First-principles data

HSE06-D3//r2SCAN+rVV10 gives H2S on an aminated monoclinic HfO2(001) slab with 3.8 bridging NH2 and 3.8 bridging OH per nm² (coverage 0.95 × 10¹⁴ cm⁻², molecular state) (remark: not checked against measurements; the surface is metastable, as it has a lower form) an adsorption energy (negative if bound) of -0.57 eV. rev-vdW-DF2//r2SCAN+rVV10 gives HCl adsorbed on hydroxylated MgO(111), with 13.1 bridging OH per nm² (coverage 1.09 per nm², reacted: split into Cl (unbound) and H (on O), 1 Cl-H bond opened) (remark: not checked against measurements; other products may be lower) a reactive adsorption energy from the gas (negative if exothermic) of -1.04 eV. scalar-relativistic CCSD(T) gives an isolated pair of neutral Cr and Ta atoms (lowest electronic state found, relative to the separate atoms) (remark: not checked against measurements; lacks spin-orbit coupling, which matters here) an interaction energy (1 Å apart) of 118.7 eV, an interaction energy (1.1 Å apart) of 68.52 eV, an interaction energy (1.2 Å apart) of 38.61 eV and an interaction energy (1.3 Å apart) of 20.65 eV. r2SCAN-D4//ωB97X-D3(BJ) predicts that the gas-phase dissociative electron attachment e⁻ + Ir(acac)2 → Ir(acac) + acac⁻ (acac: acetylacetonato) (remark: not checked against measurements) has a thermochemical threshold energy at 0 K of 2.44 eV. DFT-r2SCAN predicts that wurtzite-type AlN with scandium substituted on 16.7% of the cation sites (uniform switching path through layered-hexagonal, (0001) film, ε_biax = -2%, one quasirandom Al40Sc8N48 cell) has a spontaneous polarization (half the charge switched along c) of 134.2 μC/cm². RPBE//PBE0-D3(BJ) gives the gas-phase reaction Al(CH2CHCH2)(CH3)2 → Al(CH2CHCH)(CH3) + CH4 (remark: not checked against measurements) a reaction enthalpy at 298 K of 67.8 kJ/mol. DFT-r2SCAN predicts that the S-H pair (S_N–H_i) in gallium nitride (charge 0, Cs symmetry, local vibrational mode: the highest of 3, mainly a stretch of Ga-H) has an isotope shift of the harmonic wavenumber (D in place of the defect's H) of -540.0 cm-1 and a harmonic H/D wavenumber ratio (D in place of the defect's H) of 1.402. HSE06 on r2SCAN geometries predicts that an O atom (bonded to 1 In and 2 Ga; 3.33 Å from the defect) at interstitial H (charge -1; as a hydroxyl; nearest metals Ga at 2.5 Å, In at 2.6 Å, In at 2.8 Å, In at 2.9 Å and In at 3.0 Å) in amorphous indium-gallium oxide (1:1 In:Ga) (remark: such values missed their lab check; a learned potential made the glass; metals trap two of the electrons, and in HSE06 such forms are almost never as stable as charge +1; includes a lasting rearrangement of the glass) has a quadrupole coupling C_Q of ¹⁷O of 5.90 MHz. scalar-relativistic CCSD(T) predicts that an isolated pair of neutral V and Tc atoms (lowest electronic state found, classical scattering by the repulsive part of the potential, by centre-of-mass energy) (remark: not checked against measurements; less sure, as one determinant describes the pair poorly) has a momentum-transfer cross section (at 100 eV) of 3.50 Å², a momentum-transfer cross section (at 300 eV) of 2.32 Å², a momentum-transfer cross section (at 1000 eV) of 1.34 Å² and a momentum-transfer cross section (at 3000 eV) of 0.689 Å². DLPNO-CCSD(T)/CBS//B3LYP-D4 plus ωB97M-V/SMD solvation gives Si–C bond cleavage by aqueous OH⁻ in the low-k organosilicate cluster model SiF3-CH3 (2 additional explicit water molecules, 1 M etchant, associative mechanism) (remark: this method missed its lab check) a Gibbs energy of the reactant complex relative to the separated reactants (25 °C) of 33.5 kJ/mol, a Gibbs energy of the first transition state relative to the separated reactants (Si-O forms and H transfer, 25 °C) of 37.3 kJ/mol, a Gibbs energy of the intermediate relative to the separated reactants (adduct, 25 °C) of -56.1 kJ/mol, a Gibbs energy of the second transition state relative to the separated reactants (Si-O forms, Si-C breaks and H transfer, 25 °C) of 94.4 kJ/mol and a Gibbs energy of the product complex relative to the separated reactants (25 °C) of -160.1 kJ/mol. DFT-r2SCAN predicts that an O atom (bonded to 4 In; 3.07 Å from the defect) at an O vacancy holding one H (charge -1; as H on metal; the missing O was bonded to 3 In; nearest metals In at 1.4 Å, In at 1.9 Å, In at 2.3 Å, In at 3.1 Å and In at 3.8 Å) in In2O3 in the amorphous state (remark: not checked against measurements; a learned potential made the glass; metals trap two of the electrons, and in HSE06 such forms are almost never as stable as charge +1; without the cell's charged background, about 0.2 eV higher per unit of positive charge; with the core hole its sign may differ) has an initial-state O 1s binding-energy shift (relative to its element's mean in the defect-free film) of 0.24 eV and an initial-state O 1s binding-energy shift (relative to the same atom without the defect) of 0.04 eV. r2SCAN+rVV10//rev-vdW-DF2 predicts that the reaction BH3* + Cl* → BH2* + HCl* on Ni(111) (remark: the same calculation in rev-vdW-DF2 missed its lab check; probably too high; only an estimate, as no saddle converged) has an activation barrier from the separately adsorbed reactants of 2.23 eV. B3LYP-D4/C-PCM with no outer waters gives aqueous [Zn(C6H6O7)(H2O)3] (octahedral, singlet, ligand bound by 1 alcohol OH and 2 carboxyl O, protonated at carboxyl O and coordinated alcohol O; ligand, in any protonation state: citrate) a shortest bond length from Zn to the ligand's carboxyl O of 2.053 Å, a longest bond length from Zn to the ligand's carboxyl O of 2.076 Å, a bond length from Zn to the ligand's alcohol OH of 2.141 Å, a shortest bond length from Zn to water of 2.121 Å and a longest bond length from Zn to water of 2.155 Å. DFT-PBEsol gives rutile TiO2 with 2 Ga for Ti and 1 O vacancy in 16 formula units (lowest arrangement found, stress-free, space group Cm) (remark: not checked against measurements) a lowest zone-center optical phonon (47-atom cell, no LO-TO splitting) of 58 cm-1 and a highest zone-center optical phonon (47-atom cell, no LO-TO splitting) of 852 cm-1. G0W0@r2SCAN + r2SCAN relaxation energies gives Sb at the Si position (SbSi) in alpha-silicon nitride (Wyckoff 6c, CN = 4 (N), d_avg = 1.74 Å) (remark: the host's gap may be too narrow; not converged with the cell's size; not checked against measurements) a transition level above valence band (+1/-1) of 3.36 eV. DLPNO-CCSD(T)/CBS//B3LYP-D4 plus ωB97M-V/SMD solvation predicts that the aqueous-phase reaction between H2O and GeH(OH)(SiH3)2 forming GeH(OH)2(SiH3) and SiH4 (non-ionized species at 1 mol·L⁻¹ in pure water, solvent not modeled explicitly) (remark: checked against only a few measurements) has a Gibbs energy of reaction at 25 °C of -26.7 kJ/mol. r2SCAN+rVV10 gives regular Si-Si bonding site near the interface of Si(001) with Si4O5N2 (0.1 Å into the amorphous Si4O5N2 from interface 2, total charge 0, reaction: Si-Si + H2 → Si-H + H-Si) (remark: one path at one site in one model; not checked against measurements) an energy of the initial state relative to the neutral site alone and H2 in the gas of 0.13 eV and an energy of the final state relative to the neutral site alone and H2 in the gas of 1.26 eV. CCSD(T)//PBE0-D3(BJ) predicts that the gas-phase reaction Mg(OtBu)2 + NH3 → Mg(NH2)(OtBu) + tBuOH (remark: not checked against measurements) has a reaction enthalpy at 298 K of 63.6 kJ/mol. optB88-vdW//PBE0-D3(BJ) predicts that the gas-phase reaction MoOF4 → MoOF3 + F has a reaction enthalpy at 298 K of 486.8 kJ/mol. DFT-r2SCAN gives amorphous AlN with one added Sn atom (q = +4, average of the lowest-energy sites of the cells) (remark: a learned potential made the glass) a Bader charge of Sn of 2.05 e and a net spin moment of 0 μB. HSE06-D3(BJ)//r2SCAN+rVV10 gives the reaction GeCl4(g) → GeCl3* + Cl* (dissociative adsorption) at two neighbouring rebonded atoms at a step's foot (bare Si and bare Si) on otherwise H-covered Si(001)-2×1 with rebonded SB steps (4.73 nm² cell) (remark: r2SCAN+rVV10 missed its lab check on barriers; a lower path may exist) an activation barrier (from the adsorbed state) of 0.09 eV, a transition-state energy (relative to the separated reactants) of -0.50 eV, a reverse barrier of 3.12 eV and an overall barrier (largest rise from any state to a later one) of 0.09 eV. LAK on r2SCAN geometries gives an In atom (with a share of the trapped electrons; neighbours O at 2.15, 2.29 and 2.39 Å; nearest metal Zn at 2.67 Å; 1.36 Å from the defect) at an O vacancy (charge 0; the missing O was bonded to 1 In, 1 Ga and 1 Zn; nearest metals In at 1.4 Å, Zn at 1.9 Å, Zn at 2.7 Å, Ga at 3.1 Å and In at 3.4 Å) in amorphous oxide with a metal composition of In:Ga:Zn = 4:2:3 (remark: such values missed their lab check, which had only other elements; a learned potential made the glass) a quadrupole coupling C_Q of ¹¹⁵In of -460 MHz and a field-gradient asymmetry η of 0.12. ωB97M-V//r2SCAN+rVV10 predicts that adsorbed AlCl3 on an isolated S-deficient MoS2 monolayer, one out of every 16 upper-face S atoms being absent (coverage 0.72 × 10¹⁴ cm⁻², molecular state) (remark: not checked against measurements; counts from the monomer, though the vapour can be largely dimers) has an adsorption energy (negative if bound) of -0.92 eV. RPBE//PBE0-D3(BJ) predicts that the gas-phase reaction Al(CH3CH(CH2)CH3)2F → Al(CH3CH(CH2)CH3)F + CH3CH(CH2)CH3 (remark: not checked against measurements) has a reaction enthalpy at 298 K of 268.6 kJ/mol.